formula; space group; case; method; volume [Å³/atom]
BiSnCl5; P-1; -; r2SCAN+rVV10; 26.0
WB6; Pmmm; -; r²SCAN; 8.1
NiHf2GeTe5; P-3m1; -; r2SCAN+rVV10; 27.6
TiSn3O5; P2_1/c; -; r2SCAN+rVV10; 15.7
In2Ge3Sb2; Pmn21; -; r2SCAN+rVV10; 29.6
CdBe2O3; Pm; -; r²SCAN; 9.1
AlSnAsO4; Pbam; -; r2SCAN+rVV10; 13.0
Ni3Ga2Ge; C2/m; -; r²SCAN; 13.2
Cu6Ga3P10; P-4m2; no spin; r2SCAN+rVV10; 16.4
In3O4; Immm; -; r²SCAN; 14.8
Pb2ZrO5; P2_1/c; -; r2SCAN+rVV10; 14.8
YCoB2O6; C2/c; -; r2SCAN+U; 8.6